We ran r2SCAN+U on NaCo2AuO4 [P-6m2] and found that its calculated smallest direct band-gap energy E_g,dir is 1.76 eV. We ran HSE06 hybrid DFT on tetragonal CaGaCH [P4/nmm, No. 129] and found that its calculated smallest direct band-gap energy E_g,dir is 1.66 eV. When orthorhombic Sr₂Ca₂SbBr₅ [Immm, No. 71] is calculated with HSE06 hybrid DFT, the calculated smallest direct band-gap energy E_g,dir is 2.10 eV. We ran HSE06 hybrid DFT on Cs2SrCdBr6 [P21/c] and found that its calculated smallest direct band-gap energy E_g,dir is 4.56 eV. When Cs2ZrF6 [P-3m1] is calculated with HSE06 hybrid DFT, the calculated smallest direct band-gap energy E_g,dir is 9.22 eV. When orthorhombic GeF₂ [P2₁2₁2₁, No. 19] is calculated with HSE06 hybrid DFT, the calculated smallest direct band-gap energy E_g,dir is 5.60 eV. We ran HSE06 hybrid DFT on rhombohedral LiSi₆S [R-3m, No. 166] and found that its calculated smallest direct band-gap energy E_g,dir is 2.07 eV. When elpasolite K₂NaScF₆ [Fm-3m, No. 225] is calculated with r2SCAN meta-GGA, the calculated smallest direct band-gap energy E_g,dir is 7.92 eV. When winstanleyite (TiTe₃O₈) (NM calculation) is calculated with HSE06 hybrid DFT, the calculated smallest direct band-gap energy E_g,dir is 4.18 eV and the crystallographic density D_x is 5.39 g/cc. Experiment gives TiTe3O8 (winstanleyite, Ia-3) a density of 5.632 g/cm³ (calculated from cell, X-ray). We ran HSE06 hybrid DFT on monoclinic K₃PdF₅ [C2/m, No. 12] and found that its calculated smallest direct band-gap energy E_g,dir is 3.72 eV. We ran HSE06 hybrid DFT on orthorhombic Tl₂NiSe₂ [Pbam, No. 55] and found that its calculated smallest direct band-gap energy E_g,dir is 1.32 eV. We ran r2SCAN meta-GGA on monoclinic CaGeP₂S₆ [Pc, No. 7] and found that its calculated smallest direct band-gap energy E_g,dir is 2.76 eV.